Computed values

Crystal & System & Theory & Remark & E$_{a}$,rev (from separately adsorbed products) [eV] \\
\hline
the reaction SiH4* + Cl* → SiH3* + HCl* on Ru(0001) precovered with 5.9 Cl per nm² & 1.02 nm² cell & optB88-vdW//rev-vdW-DF2 & the same calculation in rev-vdW-DF2 missed its lab check on clean surfaces' barriers & 1.03 \\